Computed values

crystal, system, method, remark, result
low-density amorphous InGaZnO4 (5.53 g/cm³), "O atom (neighbours Ga at 1.81 Å (which has 5 O), Zn at 1.92 Å (4 O), Zn at 1.93 Å (4 O); 3.36 Å from the defect) at an O vacancy (charge 0; the missing O was bonded to 2 In and 1 Ga; nearest metals Ga at 1.2 Å, In at 1.8 Å, In at 2.6 Å, Ga at 3.3 Å and Zn at 3.6 Å), spectral broadening 1 eV, measured ZnO peak used as the energy calibration standard", LAK with a full core hole on r2SCAN geometries, not checked against measurements; a learned potential made the glass, cross section at the 1st of 2 maxima in the O K-edge NEXAFS spectrum 1.03 Mb; absolute height of the 2nd of 2 peaks in the oxygen K-edge absorption spectrum 1.01 Mb
amorphous oxide of In and Zn in the atomic ratio 1:3, "O atom (of a hydroxyl; neighbours Zn at 2.07 Å (which has 4 O), In at 2.22 Å (6 O), In at 2.35 Å (6 O); H at 0.974 Å; 0.97 Å from the defect) at interstitial H (charge +1; as a hydroxyl; nearest metals Zn at 2.4 Å, In at 2.5 Å, Zn at 2.5 Å, In at 2.6 Å and Zn at 3.0 Å), spectral broadening 1 eV, measured ZnO peak used as the energy calibration standard", r2SCAN with a full core hole, not checked against measurements; a learned potential made the glass, cross section at the 1st of 3 maxima in the O K-edge NEXAFS spectrum 1.57 Mb; absolute height of the 2nd of 3 peaks in the oxygen K-edge absorption spectrum 0.98 Mb; σ_abs at the 3rd of 3 O K-edge peaks 0.41 Mb
amorphous In-Ga oxide (In:Ga = 1:2), "O atom (neighbours Ga at 1.80 Å (which has 4 O), Ga at 1.83 Å (4 O), In at 2.22 Å (4 O); 3.0 Å from the defect) at an O vacancy (charge 0; the missing O was bonded to 1 In and 3 Ga; nearest metals In at 1.8 Å, Ga at 1.9 Å, Ga at 2.3 Å, Ga at 2.3 Å and Ga at 3.2 Å), 1 eV broadening, energy scale calibrated to ZnO's measured peak", r2SCAN with half a core hole, not checked against measurements; a learned potential made the glass, cross section at the 1st of 4 maxima in the O K-edge NEXAFS spectrum 0.75 Mb; absolute height of the 2nd of 4 peaks in the oxygen K-edge absorption spectrum 1.12 Mb; σ_abs at the 3rd of 4 O K-edge peaks 1.10 Mb; O K-edge absorption cross section at the 4th of 4 peaks 0.52 Mb
amorphous oxide of Ga and Zn in the atomic ratio 2:1, "O atom (neighbours Ga at 1.91 Å (which has 3 O), Zn at 1.94 Å (4 O), Zn at 2.11 Å (4 O), Zn at 2.13 Å (4 O); 2.37 Å from the defect) at an O vacancy (charge 0; the missing O was bonded to 2 Ga and 1 Zn; nearest metals Ga at 1.4 Å, Ga at 1.5 Å, Zn at 2.1 Å, Zn at 3.1 Å and Ga at 3.1 Å), spectral broadening 1 eV, measured ZnO peak used as the energy calibration standard", LAK with a full core hole on r2SCAN geometries, not checked against measurements; a learned potential made the glass, cross section at the 1st of 2 maxima in the O K-edge NEXAFS spectrum 1.22 Mb; absolute height of the 2nd of 2 peaks in the oxygen K-edge absorption spectrum 0.58 Mb
non-crystalline In–Ga–Zn oxide with [In]:[Ga]:[Zn] = 1:3:2, "O atom (of a hydroxyl; neighbours Ga at 1.95 Å (which has 4 O), Zn at 2.00 Å (5 O), Zn at 2.22 Å (4 O); H at 1.003 Å; 1.0 Å from the defect) at interstitial H (charge +1; as a hydroxyl; nearest metals Ga at 2.3 Å, Zn at 2.4 Å, Zn at 2.5 Å, Zn at 2.7 Å and Ga at 2.9 Å), spectral broadening 1 eV, measured ZnO peak used as the energy calibration standard", r2SCAN with half a core hole, not checked against measurements; a learned potential made the glass; includes a lasting rearrangement of the glass, cross section at the 1st of 3 maxima in the O K-edge NEXAFS spectrum 1.34 Mb; absolute height of the 2nd of 3 peaks in the oxygen K-edge absorption spectrum 1.17 Mb; σ_abs at the 3rd of 3 O K-edge peaks 0.67 Mb
amorphous In-Ga-Zn oxide (In:Ga:Zn = 5:1:6), "O atom (neighbours Zn at 1.97 Å (which has 4 O), In at 2.20 Å (3 O), In at 2.23 Å (6 O), In at 2.41 Å (6 O); 2.62 Å from the defect) at an O vacancy (charge 0; the missing O was bonded to 1 In and 2 Zn; nearest metals In at 1.3 Å, Zn at 1.7 Å, Zn at 2.7 Å, Zn at 2.8 Å and Zn at 3.2 Å), 1 eV broadening, energy scale calibrated to ZnO's measured peak", r2SCAN with a full core hole, not checked against measurements; a learned potential made the glass; includes a lasting rearrangement of the glass, cross section at the 1st of 2 maxima in the O K-edge NEXAFS spectrum 1.27 Mb; absolute height of the 2nd of 2 peaks in the oxygen K-edge absorption spectrum 0.77 Mb
amorphous oxide of In and Ga in the atomic ratio 1:5, "O atom (neighbours Ga at 1.87 Å (which has 4 O), Ga at 1.93 Å (4 O), Ga at 2.01 Å (4 O); 1.69 Å from the defect) at an O vacancy (charge +2; the missing O was bonded to 3 Ga; nearest metals Ga at 1.7 Å, Ga at 2.1 Å, Ga at 2.2 Å, Ga at 2.4 Å and Ga at 3.2 Å), spectral broadening 1 eV, measured ZnO peak used as the energy calibration standard", r2SCAN with half a core hole, not checked against measurements; a learned potential made the glass, cross section at the 1st of 3 maxima in the O K-edge NEXAFS spectrum 1.57 Mb; absolute height of the 2nd of 3 peaks in the oxygen K-edge absorption spectrum 0.99 Mb; σ_abs at the 3rd of 3 O K-edge peaks 0.68 Mb
non-crystalline In2O3, "O atom (neighbours In at 2.07 Å (which has 4 O), In at 2.11 Å (5 O), In at 2.14 Å (5 O); 2.1 Å from the defect) at an O vacancy (charge +2; the missing O was bonded to 4 In; nearest metals In at 2.2 Å, In at 2.6 Å, In at 2.7 Å, In at 2.8 Å and In at 3.6 Å), spectral broadening 1 eV, measured ZnO peak used as the energy calibration standard", LAK with a full core hole on r2SCAN geometries, not checked against measurements; a learned potential made the glass; includes a lasting rearrangement of the glass, cross section at the 1st of 3 maxima in the O K-edge NEXAFS spectrum 1.29 Mb; absolute height of the 2nd of 3 peaks in the oxygen K-edge absorption spectrum 0.55 Mb; σ_abs at the 3rd of 3 O K-edge peaks 0.32 Mb